DFT results

Si–O bond-breaking reaction in aqueous OH⁻ etching of strained SiO2, modeled at SiF2-O in the ring cluster SiF2O(SiH2O), with 3 extra explicit water molecules and 1 M etchant, via an associative route
functional: r²SCAN-D4/SMD//B3LYP-D4
remark: this method missed its lab check
free energy of the pre-reaction complex with respect to the isolated reactants at 25 °C: 33.0 kJ/mol
Gibbs free energy of the intermediate (adduct) relative to the separated reactants at 25 °C: -119.9 kJ/mol
ΔG of TS2 vs. separated reactants (Si–O cleavage, 25 °C): -116.4 kJ/mol
free energy of the product complex with respect to the isolated reactants at 25 °C: -178.0 kJ/mol

the aqueous cleavage of the Hf-O bond of Hf(OH)3-OY(OH)2(H2O) (a cluster model of doped or mixed HfO2) by HCl, 3 further explicit waters, etchant at 1 mol/L, its parts already together, a path on which the metal first binds the new group
functional: ωB97M-V/SMD//B3LYP-D4
remark: this method missed its lab check; includes the metal's uptake of water; the metal may hold too few waters; forms with a further bridge, which can be much lower, were left out
free energy of the pre-reaction complex with respect to the isolated reactants at 25 °C: -155.0 kJ/mol
ΔG‡(TS1) vs. separated reactants (Hf–Cl formation, 25 °C): -141.6 kJ/mol
G(intermediate) − G(separated reactants) at 25 °C (bond intact, new non-aqua ligand on the metal): -167.5 kJ/mol
ΔG of TS2 vs. separated reactants (Hf–O cleavage, 25 °C): -87.8 kJ/mol
free energy of the product complex with respect to the isolated reactants at 25 °C: -99.6 kJ/mol

Si(NHSiH3)(OSiH3)(OH)-OSiH3 + OH⁻ reaction in water (Si–O cleavage, silicon oxynitride cluster model), with 3 extra explicit water molecules and 1 M etchant, via an associative route
functional: LC-ωPBE-D3(BJ)/SMD//B3LYP-D4
remark: this method missed its lab check
free energy of the pre-reaction complex with respect to the isolated reactants at 25 °C: -5.4 kJ/mol
free energy of TS1 (Si–O formation with H transfer) relative to the isolated reactants at 25 °C: 44.4 kJ/mol
Gibbs free energy of the intermediate (adduct) relative to the separated reactants at 25 °C: 5.9 kJ/mol
ΔG of TS2 vs. separated reactants (Si–O cleavage, 25 °C): 34.2 kJ/mol
free energy of the product complex with respect to the isolated reactants at 25 °C: -2.3 kJ/mol

reaction of TaO(OH)2-NHTaO(OH)2 (a model cluster for the oxidized tantalum nitride surface) with H2O2 in water that breaks the Ta–N bond without O–O cleavage, with 3 extra explicit water molecules and 1 M etchant, route where the new group first attaches to the metal
functional: r²SCAN-D4/SMD//B3LYP-D4
remark: this method missed its lab check; includes the metal's uptake of water; the metal may hold too few waters; forms with a further bridge, which can be much lower, were left out
free energy of the pre-reaction complex with respect to the isolated reactants at 25 °C: -79.3 kJ/mol
ΔG‡(TS1) vs. separated reactants (Ta–O formation, 25 °C): -76.5 kJ/mol
free energy of intermediate 1 (bond not yet cleaved, new ligand other than water bound to the metal) at 25 °C with respect to the separated reactants: -87.2 kJ/mol
G(TS2, 2 H transfers) − G(separated reactants) at 25 °C: -96.5 kJ/mol
Gibbs energy of the 2nd intermediate with respect to the infinitely separated reactants at 25 °C (bond retained, new group other than water coordinated to the metal): -101.0 kJ/mol
free energy of the product complex with respect to the isolated reactants at 25 °C: -137.4 kJ/mol

splitting of the Si–O linkage of Si(NHSiH3)2(OH)-OSiH3 (a molecular model of silicon oxynitride) by HF acting with the H3O⁺ cation in aqueous media, 3 more waters included explicitly, 1 mol dm⁻³ etchant with its components already associated, proceeds associatively
functional: ωB97M-V/SMD//B3LYP-D4
remark: this method missed its lab check
free energy of the pre-reaction complex with respect to the isolated reactants at 25 °C: 14.2 kJ/mol
free energy of TS1 (Si–F formation with H transfer) relative to the isolated reactants at 25 °C: 27.7 kJ/mol
ΔG of the first intermediate (adduct) vs. separated reactants at 25 °C: -18.9 kJ/mol
TS2 free energy referenced to the free reactants (H-transfer step, T = 25 °C): -1.3 kJ/mol
Gibbs free energy of the second intermediate (adduct) relative to the separated reactants at 25 °C: -33.5 kJ/mol
Gibbs energy ΔG of transition state 3 (silicon–oxygen bond formation) at 25 °C with respect to the reactants at infinite separation: -14.1 kJ/mol

aqueous cleavage of the Si-Si bond of SiH(OSiH3)(SiH3)-SiH3 (a cluster model of silicon's native oxide) by water, associative mechanism, in pure water, 3 extra water molecules treated explicitly
functional: ωB97M-V/SMD//B3LYP-D4
remark: this method missed its lab check
free energy of the pre-reaction complex with respect to the isolated reactants at 25 °C: 24.7 kJ/mol
ΔG‡(TS1) vs. separated reactants (Si–O formation, 25 °C): 86.9 kJ/mol
ΔG of the first intermediate (adduct) vs. separated reactants at 25 °C: 82.2 kJ/mol
Gibbs free energy of the second intermediate (adduct) relative to the separated reactants at 25 °C: 90.7 kJ/mol
Gibbs energy of the third transition state relative to the separated reactants (Si-Si breaks and 2 H transfers, 25 °C): 106.2 kJ/mol
free energy of the product complex with respect to the isolated reactants at 25 °C: -80.7 kJ/mol

the aqueous cleavage of the Zn-O bond of Zn(OH)(H2O)2-OZn(OH)(H2O)2 (a cluster model of an oxide of In, Ga, Zn or Sn, such as IGZO or ITO) by Cl⁻, 3 further explicit waters, etchant at 1 mol/L, a path on which the metal first binds the new group
functional: ωB97M-V/C-PCM//B3LYP-D4
remark: this method missed its lab check; includes the metal's uptake of water; the metal may hold too few waters; forms with a further bridge, which can be much lower, were left out
free energy of the pre-reaction complex with respect to the isolated reactants at 25 °C: -9.1 kJ/mol
ΔG‡(TS1) vs. separated reactants (Zn–Cl formation, 25 °C): 3.4 kJ/mol
G(intermediate) − G(separated reactants) at 25 °C (bond intact, new non-aqua ligand on the metal): -33.5 kJ/mol
ΔG(separated reactants → TS2) for Zn–O bond cleavage with transfer of hydrogen at 25 °C: -5.4 kJ/mol
free energy of the product complex with respect to the isolated reactants at 25 °C: -25.7 kJ/mol

the aqueous oxidation of the Ga-As bond of Ga(OH)2(H2O)-AsH2 (a cluster model of GaAs) by H2O2, no further explicit waters, etchant at 1 mol/L, multistep oxidation
functional: DLPNO-CCSD(T)/CBS//B3LYP-D4 plus ωB97M-V/SMD solvation
remark: this method missed its lab check; includes the metal's uptake of water; the metal may hold too few waters
free energy of the pre-reaction complex with respect to the isolated reactants at 25 °C: 17.6 kJ/mol
Gibbs energy of the first transition state relative to the separated reactants (Ga-O forms, Ga-O breaks and H transfer, 25 °C): 77.0 kJ/mol
G(intermediate) − G(separated reactants) at 25 °C (bond intact, new non-aqua ligand on the metal): 17.4 kJ/mol
Gibbs energy of the second transition state relative to the separated reactants (Ga-O forms, As-O forms, Ga-As breaks, O-O breaks and 2 H transfers, 25 °C): 121.2 kJ/mol
free energy of the product complex with respect to the isolated reactants at 25 °C: -310.6 kJ/mol

Si–O bond scission in aqueous Si(OH)F2-OSiH3, a molecular model of SiO2, by H2O with the aid of H2SO4, 3 more waters included explicitly, 1 mol dm⁻³ etchant with its components already associated, proceeds associatively
functional: r²SCAN-D4/SMD//B3LYP-D4
remark: this method missed its lab check
free energy of the pre-reaction complex with respect to the isolated reactants at 25 °C: 10.4 kJ/mol
ΔG‡(TS1) vs. separated reactants (Si–O formation, 25 °C): 50.2 kJ/mol
ΔG of the first intermediate (adduct) vs. separated reactants at 25 °C: 29.5 kJ/mol
G(TS2, 2 H transfers) − G(separated reactants) at 25 °C: 39.1 kJ/mol
Gibbs free energy of the second intermediate (adduct) relative to the separated reactants at 25 °C: 40.0 kJ/mol
ΔG(separated reactants → Si-O cleavage TS3) at 25 °C: 43.2 kJ/mol

Si–O scission by 2 HF(aq) in the Si(OSiH3)2(OH)-OSiH3 cluster representing SiO2, 3 more waters included explicitly, 1 mol dm⁻³ etchant with its components already associated, proceeds associatively
functional: ωB97M-V/SMD//B3LYP-D4
remark: this method missed its lab check
free energy of the pre-reaction complex with respect to the isolated reactants at 25 °C: 32.0 kJ/mol
ΔG‡(TS1) vs. separated reactants (Si–F formation, 25 °C): 63.4 kJ/mol
ΔG of the first intermediate (adduct) vs. separated reactants at 25 °C: 53.0 kJ/mol
Gibbs free energy of the second intermediate (adduct) relative to the separated reactants at 25 °C: 46.4 kJ/mol
free energy of the product complex with respect to the isolated reactants at 25 °C: 23.2 kJ/mol

Si–Si bond rupture in aqueous medium with NH3 as the etching species (silicon represented by the cluster Si(SiH3)(OH)2–SiH3), with 3 extra explicit water molecules and 1 M etchant, via an associative route
functional: DLPNO-CCSD(T)/CBS//B3LYP-D4 plus ωB97M-V/SMD solvation
remark: this method missed its lab check
free energy of the pre-reaction complex with respect to the isolated reactants at 25 °C: 18.2 kJ/mol
ΔG‡(TS1) vs. separated reactants (Si–N formation, 25 °C): 54.0 kJ/mol
ΔG of the first intermediate (adduct) vs. separated reactants at 25 °C: 50.0 kJ/mol
free energy of the Si–Si cleavage transition state TS2 at 25 °C relative to the reactants at infinite separation: 101.3 kJ/mol
Gibbs energy of the 2nd intermediate with respect to the infinitely separated reactants at 25 °C (bond ruptured, new group attached to the centre): 95.3 kJ/mol
relative Gibbs energy of the third transition state (hydrogen transfer, 25 °C, separated reactants = 0): 96.2 kJ/mol

cleavage of the Si–N bond by aqueous OH⁻ in the Si(CH3)2(NH2)-NHSiH3 cluster model of SiCN, with 3 extra explicit water molecules and 1 M etchant, via an associative route
functional: r²SCAN-D4/SMD//B3LYP-D4
remark: this method missed its lab check
free energy of the pre-reaction complex with respect to the isolated reactants at 25 °C: 27.5 kJ/mol
ΔG‡(TS1) vs. separated reactants (Si–O formation, 25 °C): 69.3 kJ/mol
Gibbs free energy of the intermediate (adduct) relative to the separated reactants at 25 °C: 62.4 kJ/mol
ΔG(separated reactants → TS2) for Si–N bond cleavage with transfer of hydrogen at 25 °C: 74.4 kJ/mol
free energy of the product complex with respect to the isolated reactants at 25 °C: -21.2 kJ/mol

aqueous oxidation of the Si-Si bond of Si(SiH3)F2-SiH3 (a cluster model of silicon) by H2O2 with F⁻, 3 additional explicit water molecules, 1 M preassociated etchant, stepwise oxidation
functional: ωB97M-V/C-PCM//B3LYP-D4
remark: this method missed its lab check
free energy of the pre-reaction complex with respect to the isolated reactants at 25 °C: 19.5 kJ/mol
G_rel of the 1st TS (Si–O formation with 2-fold H transfer, 25 °C, separated reactants as reference): 19.7 kJ/mol
Gibbs free energy of the intermediate (adduct) relative to the separated reactants at 25 °C: 2.7 kJ/mol
Gibbs free energy of TS2 (Si–O bond formation, Si–Si and O–O bond cleavage, 3 H transfers) relative to the separated reactants at 25 °C: 36.7 kJ/mol
free energy of the product complex with respect to the isolated reactants at 25 °C: -567.6 kJ/mol

the aqueous cleavage of the Y-O bond of Y(OH)2(H2O)-OSi(OH)3 (a cluster model of a silicate of Y) by acid hydrolysis with H3O⁺, 3 further explicit waters, etchant at 1 mol/L, hydrolysis
functional: LC-ωPBE-D3(BJ)/SMD//B3LYP-D4
remark: this method missed its lab check; includes the metal's uptake of water; the metal may hold too few waters; forms with a further bridge, which can be much lower, were left out
free energy of the pre-reaction complex with respect to the isolated reactants at 25 °C: -82.4 kJ/mol
ΔG_TS relative to the free reactants for Y–O bond scission at 25 °C: -48.1 kJ/mol
free energy of the product complex with respect to the isolated reactants at 25 °C: -62.0 kJ/mol

aqueous cleavage of the Si-O bond of Si(C2H5)(OH)2-OSiH3 (a cluster model of a low-k film or a silane's monolayer) by F⁻, with 3 extra explicit water molecules and 1 M etchant, via an associative route
functional: PBE0-D3(BJ)/SMD//B3LYP-D4
remark: this method missed its lab check
free energy of the pre-reaction complex with respect to the isolated reactants at 25 °C: 20.2 kJ/mol
ΔG‡(TS1) vs. separated reactants (Si–F formation, 25 °C): 65.1 kJ/mol
Gibbs free energy of the intermediate (adduct) relative to the separated reactants at 25 °C: 53.4 kJ/mol
ΔG of TS2 vs. separated reactants (Si–O cleavage, 25 °C): 72.3 kJ/mol
free energy of the product complex with respect to the isolated reactants at 25 °C: 29.7 kJ/mol

reaction in which aqueous F⁻ cleaves the Si-H bond of SiF3-H, with 3 extra explicit water molecules and 1 M etchant, via an associative route
functional: r²SCAN-D4/SMD//B3LYP-D4
remark: this method missed its lab check
free energy of the pre-reaction complex with respect to the isolated reactants at 25 °C: 24.6 kJ/mol
ΔG of the first intermediate (adduct) vs. separated reactants at 25 °C: -34.7 kJ/mol
free energy of the second transition state (formation of the Si–O bond) relative to the isolated reactants at 25 °C: -15.7 kJ/mol
Gibbs free energy of the second intermediate (adduct) relative to the separated reactants at 25 °C: -22.8 kJ/mol
Gibbs energy of the third transition state relative to the separated reactants (Si-H breaks and 3 H transfers, 25 °C): 19.0 kJ/mol
free energy of the product complex with respect to the isolated reactants at 25 °C: -125.3 kJ/mol

H2F3⁻-induced Si–O bond scission in Si(OSiH3)2(CH3)–OSiH3 (low-k OSG cluster model) in aqueous solution, with 3 extra explicit water molecules and 1 M etchant, via an associative route
functional: ωB97M-V/SMD//B3LYP-D4
remark: this method missed its lab check
free energy of the pre-reaction complex with respect to the isolated reactants at 25 °C: 34.2 kJ/mol
ΔG‡(TS1) vs. separated reactants (Si–F formation, 25 °C): 65.4 kJ/mol
Gibbs free energy of the intermediate (adduct) relative to the separated reactants at 25 °C: 61.8 kJ/mol
free energy of the product complex with respect to the isolated reactants at 25 °C: 24.2 kJ/mol

Si–N bond cleavage by aqueous HF2⁻ in the silicon nitride cluster model Si(OH)3-NHSiH3, with 3 extra explicit water molecules and 1 M etchant, via an associative route
functional: ωB97M-V/C-PCM//B3LYP-D4
remark: this method missed its lab check
free energy of the pre-reaction complex with respect to the isolated reactants at 25 °C: 7.4 kJ/mol
free energy of TS1 (Si–F formation with H transfer) relative to the isolated reactants at 25 °C: 48.6 kJ/mol
ΔG of the first intermediate (adduct) vs. separated reactants at 25 °C: 28.3 kJ/mol
G(TS2, 2 H transfers) − G(separated reactants) at 25 °C: 62.3 kJ/mol
Gibbs free energy of the second intermediate (adduct) relative to the separated reactants at 25 °C: 5.5 kJ/mol
ΔG(separated reactants → Si-N cleavage TS3) at 25 °C: 9.4 kJ/mol

the aqueous oxidation of the Si-As bond of Si(OH)3-AsH2 (a cluster model of arsenic-doped silicon) by peracetic acid, 3 further explicit waters, etchant at 1 mol/L, multistep oxidation
functional: ωB97M-V/SMD//B3LYP-D4
remark: this method missed its lab check
free energy of the pre-reaction complex with respect to the isolated reactants at 25 °C: 20.2 kJ/mol
Gibbs energy of the first transition state relative to the separated reactants (As-O forms and O-O breaks, 25 °C): 88.1 kJ/mol
Gibbs energy of the first intermediate relative to the separated reactants (with the bond whole after the oxidant has split, 25 °C): -247.4 kJ/mol
free energy of the second transition state (formation of the Si–O bond) relative to the isolated reactants at 25 °C: -233.1 kJ/mol
Gibbs energy of the second intermediate relative to the separated reactants (adduct after the oxidant has split, 25 °C): -246.8 kJ/mol
ΔG(separated reactants → Si-As cleavage TS3) at 25 °C: -245.3 kJ/mol

aqueous cleavage of the Si-N bond of Si(NH2)2-NH in the ring Si(NH2)2NH(SiH2NH)2 (a cluster model of silicon nitride) by F⁻, with 3 extra explicit water molecules and 1 M etchant, via an associative route
functional: LC-ωPBE-D3(BJ)/SMD//B3LYP-D4
remark: this method missed its lab check
free energy of the pre-reaction complex with respect to the isolated reactants at 25 °C: 29.7 kJ/mol
ΔG of the first intermediate (adduct) vs. separated reactants at 25 °C: 55.9 kJ/mol
TS2 free energy referenced to the free reactants (H-transfer step, T = 25 °C): 76.7 kJ/mol
Gibbs free energy of the second intermediate (adduct) relative to the separated reactants at 25 °C: 73.8 kJ/mol
Gibbs free energy of the third intermediate (adduct) relative to the separated reactants at 25 °C: 74.5 kJ/mol
ΔG(separated reactants → Si-N cleavage TS3) at 25 °C: 83.4 kJ/mol

wet-chemical oxidation of the Ge-H bond in GeH(GeH3)2-H (cluster model for Ge) with an aqueous H2SO5 solution, 3 extra explicit H2O, preassociated etchant at 1 mol/L, concerted oxidation
functional: r²SCAN-D4/SMD//B3LYP-D4
remark: this method missed its lab check
free energy of the pre-reaction complex with respect to the isolated reactants at 25 °C: 26.7 kJ/mol
Gibbs energy at 25 °C of the activated complex (forming Ge···O and H···O, breaking Ge···H and O···O) minus that of the isolated reactants: 62.1 kJ/mol
free energy of the product complex with respect to the isolated reactants at 25 °C: -357.4 kJ/mol

H3O⁺-assisted hydrolysis of TaO(OH)2–OTaO(OH)2 (a cluster mimicking Ta2O5) at the Ta–O bond in water, 4 extra explicit H2O, [etchant] = 1 M, hydrolysis pathway
functional: ωB97M-V/SMD//B3LYP-D4
remark: this method missed its lab check; includes the metal's uptake of water; the metal may hold too few waters; forms with a further bridge, which can be much lower, were left out
free energy of the pre-reaction complex with respect to the isolated reactants at 25 °C: -88.8 kJ/mol
ΔG_TS relative to the free reactants for Ta–O bond scission at 25 °C: -17.8 kJ/mol
free energy of the product complex with respect to the isolated reactants at 25 °C: -39.3 kJ/mol

HF-induced Ge–H bond breaking in the SiGe model cluster GeH(SiH3)F–H in water, with 3 extra explicit water molecules and 1 M etchant, via an associative route
functional: r²SCAN-D4/SMD//B3LYP-D4
remark: this method missed its lab check
free energy of the pre-reaction complex with respect to the isolated reactants at 25 °C: 22.1 kJ/mol
Gibbs free energy of the intermediate (adduct) relative to the separated reactants at 25 °C: 33.6 kJ/mol
Gibbs free energy of TS2 (Ge–H cleavage and 2 H transfers) relative to the separated reactants at 25 °C: 102.8 kJ/mol
free energy of the product complex with respect to the isolated reactants at 25 °C: -3.6 kJ/mol

aqueous Si-N scission with H3PO4 as the etching species (Si(OH)3-NHBH2 cluster for SiBN), extra explicit H2O: 3, etchant: 1 mol/L, pathway: direct, no adduct
functional: PBE0-D3(BJ)/SMD//B3LYP-D4
remark: this method missed its lab check
free energy of the pre-reaction complex with respect to the isolated reactants at 25 °C: 10.5 kJ/mol
ΔG‡ relative to separated reactants (Si-O forming, Si-N breaking, 25 °C): 101.9 kJ/mol
free energy of the product complex with respect to the isolated reactants at 25 °C: -30.5 kJ/mol